DFT results

Bi2Al2Ru6Ti6K (Amm2, #38); r²SCAN; formation energy per atom: -0.66 eV per atom
BeNa2SiSe4 (I-42m, #121); r²SCAN; formation energy per atom: -0.94 eV per atom
SnMg2Te3 (P63/mmc, #194); r2SCAN+rVV10; formation energy per atom: -0.72 eV per atom
Mg3SiO (C2/c); r2SCAN+rVV10; formation energy per atom: -1.18 eV per atom
Mo4Cs5SbO16 (P-1, #2); r²SCAN; formation energy per atom: -2.18 eV per atom
Al3Th (P63/mmc, #194); r²SCAN; formation energy per atom: -0.43 eV per atom [experimental value: formation enthalpy -26.7 kcal/mol (298 K)]
PdHg5Ag12Ge6S24 (P1, #1); r2SCANh; formation energy per atom: -0.31 eV per atom
Ga12PdLa4 (Im-3m, #229); r²SCAN; formation energy per atom: -0.63 eV per atom
Al2Mg2LiPTe4 (P21/c, #14); r²SCAN; formation energy per atom: -0.83 eV per atom
W3AlN6 (P63/mcm, #193); r²SCAN; formation energy per atom: -0.69 eV per atom
Sn2Zr3N2 (R-3m, #166); r²SCAN; formation energy per atom: -1.18 eV per atom
Ti3MnSb2 (P4/nmm); r²SCAN; formation energy per atom: -0.45 eV per atom
Al3Fe8Ta5Sb2 (R3m, #160), NM calculation; r²SCAN; formation energy per atom: -0.21 eV per atom
Ba4Ta7O15 (P4/mmm); r²SCAN; formation energy per atom: -2.95 eV per atom
WLaKO5 (P212121, #19); r²SCAN; formation energy per atom: -2.80 eV per atom
Mo5AgBa4O20 (I41/a, #88); r2SCAN+U; formation energy per atom: -2.37 eV per atom
TiCd14Te16 (P-42m, #111); r²SCAN; formation energy per atom: -0.56 eV per atom
Mn3V3O8 (C2/m); r²SCAN; formation energy per atom: -2.38 eV per atom
emplectite (CuBiS2); r2SCAN+rVV10; formation energy per atom: -0.37 eV per atom [experimental value: formation enthalpy -138.2 kJ/mol (298 K, EMF)]
NiZrB2 (Cmcm, #63); r²SCAN; formation energy per atom: -0.79 eV per atom
MoSi2O7 (Ima2, #46); r2SCAN+U; formation energy per atom: -2.59 eV per atom
PtY2Sb2 (R3m, #160); r²SCAN; formation energy per atom: -1.33 eV per atom
Ca9Pt6H (R-3); r²SCAN; formation energy per atom: -0.89 eV per atom
BaTh2C2N6 (R-3m, #166); r²SCAN; formation energy per atom: -1.26 eV per atom
CuSiO3 (Pmma); r2SCAN+U+rVV10; formation energy per atom: -2.12 eV per atom
ScSeCl (Pmmn); r2SCAN+D4; formation energy per atom: -2.20 eV per atom
CsC6 (P63/mmc, #194); r²SCAN; formation energy per atom: -0.07 eV per atom
Al8CO4N4 (P63mc, #186); r²SCAN; formation energy per atom: -1.96 eV per atom
Ru2ZrGe (Fm-3m); r2SCAN+rVV10; formation energy per atom: -0.68 eV per atom
Co9GeSi2 (Pmmn, #59); r²SCAN; formation energy per atom: -0.17 eV per atom
BaW3N6 (P-62m); r²SCAN; formation energy per atom: -0.43 eV per atom
Nb6K3O16 (C2/m, #12); r²SCAN; formation energy per atom: -2.80 eV per atom